{"formula": "InAlZnO4(11-20)", "sg": "No. 160", "case": "t_film = 4.9 Å", "xc": "HSEsol", "calculated lowest direct band-gap energy E_dir [eV]": 2.678}
{"formula": "CaH2O2", "sg": "P-3m1", "case": "sheet, 3 layers", "xc": "PBE+D3(BJ)", "VBM depth below vacuum [eV]": 4.81}
{"formula": "corundum-type diindium trioxide", "sg": "No. 167", "case": "Ga incorporated on the In sublattice (GaIn), 1 in every 12 substituted", "xc": "GGA-PBE", "a [angstrom]": 5.538, "lattice parameter c [angstrom]": 14.68, "mean dopant–neighbour distance over the 6 closest atoms [angstrom]": 2.082, "relative variation of the volume per atom [%]": -2.108}
{"formula": "indium metal(10-10)", "sg": "No. 194", "case": "t_film = 8.7 Å", "xc": "GGA-PBE", "electronic density of states near the Fermi level (within about 0.2 eV) [states/eV per atom]": 0.491}
{"formula": "diamond-cubic Ge", "sg": "Fd-3m", "case": "neutral H interstitial, 32-atom cell, from the pure elements", "xc": "GGA-PBEsol", "ΔEf [eV]": 1.50}
{"formula": "In3GaTe2Se2", "sg": "No. 156", "case": "P incorporated on the Se sublattice (PSe) (next to 3 Ga), 1 in every 8 substituted", "xc": "SevenNet-0+D3(BJ) (machine-learned potential)", "substitution energy [eV]": 1.00}
{"formula": "Sn5Pb3S2Se2Te4", "sg": "P1", "xc": "MACE-MPA-0 (machine-learned potential)", "B0 [GPa]": 30}
{"formula": "Tl3NbS2Se2", "sg": "Fmm2", "xc": "HSE06@PBE", "calculated bandgap [eV]": 2.51}
{"formula": "In2SeS", "sg": "Cm", "case": "sheet, 3 layers", "xc": "r2SCAN+D3(BJ)", "calculated bandgap [eV]": 1.96}
{"formula": "YTaC2(11-20)", "sg": "No. 166", "case": "t_film = 4.9 Å", "xc": "PET-OMat-S (machine-learned potential)", "γ_surf [J/m²]": 2.58}
{"formula": "tetradymite-type Sb2SeTe2", "sg": "R-3m", "xc": "DFT-LDA", "remark": "doubtful: it includes the strain energy of another functional's geometry", "formation energy from the elements [eV per atom]": -0.18}
{"formula": "tungsten(IV) telluride", "sg": "No. 160", "case": "2D form, 1 ML", "xc": "PBE0@PBE", "VBM depth below vacuum [eV]": 5.22}